First-principles data

r2SCAN+U predicts that monoclinic RbNpSn2Br8 (P2/m) has a Rb-site Vzz of -1.41 ×10²¹ V/m², an electric field gradient asymmetry η at the rubidium nucleus of 0.60, a magnitude of e²qQ/h at the Rb site of 4.57 MHz, a highest-frequency Rb NQR line of 2.42 MHz, a Sn-site Vzz of -3.59 ×10²¹ V/m² and an electric field gradient asymmetry η at the tin nucleus of 0.82.